At the r2SCAN level, cubic CuSe2 (Pa-3) shows an enthalpy of formation of -0.13 eV atom⁻¹. In the lab, CuSe2 (phase not stated) shows a formation enthalpy of -10.3 kcal/mol (298 K). At the r2SCAN level, cubic AcMgNi4 (F-43m) shows an enthalpy of formation of -0.12 eV atom⁻¹. At the PBE level, tetragonal BaY2Pb2 (I4/mmm) shows an enthalpy of formation of -0.44 eV atom⁻¹. According to HSE06+D3, tetragonal Tl2AlSe2Br (I-4m2) has an enthalpy of formation of -0.81 eV atom⁻¹. At the r2SCAN level, rhombohedral MgRh3Te6 (R-3) shows an enthalpy of formation of -0.54 eV atom⁻¹. At the r2SCAN+rVV10 level, MgGa2GeO6 (R3) shows an enthalpy of formation of -2.24 eV atom⁻¹. At the PBE level, BaIr (P4/nmm) shows an enthalpy of formation of 0.18 eV atom⁻¹. According to r2SCAN, Mg2Zr5C4N2 (P-3m1) has an enthalpy of formation of -1.07 eV atom⁻¹.